Simulation summary

Q: What does r2SCAN give for LiY2Si2 [P4/mbm]?
A: The ħω_p is 2.57 eV, the √⟨v_F²⟩ is 3.11 ×10⁵ m/s, the ρ_0λ product is 26.3 ×10⁻¹⁶ Ω m², the minimum plasma frequency is 2.48 eV, the plasma frequency along the direction where it is highest is 2.74 eV and the ρ_0λ along the best axis is 20.5 ×10⁻¹⁶ Ω m².

Q: What does r²SCAN+rVV10 give for La1 Se3 Yb1 [Cmcm]?
A: The maximum ρλ over the transport axes is 385 ×10⁻¹⁶ Ω m².

Q: What does r2SCAN give for Co2 Dy6 Ga1 [Immm] (remark: 4f moments left out)?
A: The slope of ln(magnetic moment) vs. ln(volume) is 5.98 and the modulus of hydrostatic compression is 56.7 GPa.

Task: estimate the r²SCAN+rVV10 result for C3H10NBr [P2_1/m].
Answer: energy separation between the two highest valence bands 0.00 eV

Q: What does r²SCAN+U give for Cr1 F5 Mn1 [C2/c]?
A: The nearest-neighbour Cr–F distance is 1.89 Å and the nearest-neighbour Mn–F distance is 2.02 Å.

Q: What does r2SCAN give for Ag1 In1 La1 Zn1 [F-43m]?
A: The average La Bader charge is 1.36 e, the average Ag Bader charge is -0.70 e, the average Zn Bader charge is -0.43 e and the average In Bader charge is -0.22 e.

Task: estimate the r2SCAN result for Pd9InSn2 [P4/mmm].
Answer: zz component of the In electric-field-gradient tensor in its principal axis system 0.79 ×10²¹ V/m², quadrupole asymmetry parameter for indium 0.00, absolute value of the nuclear quadrupole coupling constant of indium 14.7 MHz, highest ν_NQR(In) 2.45 MHz, zz component of the Sn electric-field-gradient tensor in its principal axis system -0.28 ×10²¹ V/m² and quadrupole asymmetry parameter for tin 0.00

Q: What does r²SCAN+rVV10 give for Rh1 S4 Ta1 [Pmn2_1]?
A: The B/G ratio is 1.91, the longitudinal wave velocity is 3.65 km s⁻¹, the transverse elastic wave velocity v_t is 2.03 km s⁻¹, the average elastic wave velocity v_m is 2.26 km s⁻¹, the θ_D is 251 K and the minimum lattice thermal conductivity is 0.60 W m⁻¹ K⁻¹.

Task: estimate the r2SCAN result for Sn2 Ti1 [Fddd].
Answer: zz component of the Ti electric-field-gradient tensor in its principal axis system -4.55 ×10²¹ V/m², quadrupole asymmetry parameter for titanium 0.07, absolute value of the nuclear quadrupole coupling constant of titanium 27.2 MHz and highest ν_NQR(Ti) 5.82 MHz

Q: What does r2SCAN give for CaPd2Au [R-3m]?
A: The real part of the dielectric function at 633 nm is -7.4 and the ε_2 at 633 nm is 21.

Q: What does r²SCAN+rVV10 give for Ni1 Se3 Ta1 [Ama2]?
A: The 3d orbital population per Ni atom (occupied states) is 8.7, the mean energy of the filled nickel 3d states measured from the Fermi level is -1.99 eV, the 5d orbital population per Ta atom (occupied states) is 3.9, the 4p orbital population per Se atom (occupied states) is 4.4 and the mean energy of the filled selenium 4p states measured from the Fermi level is -3.46 eV.

Task: estimate the r2SCAN result for Ir1 Mn3 [P4/mmm].
Answer: enthalpy of formation -0.3 eV per atom